DFT results

DFT (r2SCAN) run on GaPt5Fe2 (space group Pbam, orthorhombic) finished: formation energy = -0.42 eV/atom
DFT (r2SCAN) run on LaIr2SnP (space group P4/nmm) finished: formation energy = -0.93 eV/atom
DFT (r2SCAN) run on ZnLaKS3 (space group Pnma, orthorhombic) finished: formation energy = -1.78 eV/atom
DFT (r2SCAN) run on W2V3Nb (space group Cmmm, orthorhombic) finished: formation energy = -0.03 eV/atom
r²SCAN+rVV10 run on CuTa2S6 (space group C2/m) finished: formation energy = -0.87 eV/atom
r²SCAN+rVV10 run on Tc3Se4Cl (space group P-1, triclinic) finished: formation energy = -0.70 eV/atom
DFT (r2SCAN) run on C14 Ni3Ta2Si finished: formation energy = -0.51 eV/atom
DFT (r2SCAN) run on Pd3Hf2 (space group Cmcm, orthorhombic) finished: formation energy = -0.77 eV/atom
DFT (r2SCAN) run on Fe9Ti2Hf (space group R-3m, rhombohedral) finished: formation energy = -0.14 eV/atom
DFT (r2SCAN) run on Au2TiZrGe4 (space group P4mm, tetragonal) finished: formation energy = -0.32 eV/atom
r²SCAN+U run on CeAl(BO3)2 (space group R-3) finished: formation energy = -3.23 eV/atom
DFT (r2SCAN) run on ScMg4Pd5 (space group P4/mmm) finished: formation energy = -0.76 eV/atom
r²SCAN+rVV10 run on MgCsAsS3 (space group P2_1/m, monoclinic) finished: formation energy = -0.99 eV/atom
DFT (r2SCAN) run on Ga3Rh2La (space group P6/mmm, hexagonal) finished: formation energy = -0.76 eV/atom
DFT (r2SCAN) run on Zn9Rh2Sr (space group I4_1/amd, tetragonal) finished: formation energy = -0.34 eV/atom
DFT (r2SCAN) run on Sc5Co2Pt (space group I4/mcm) finished: formation energy = -0.49 eV/atom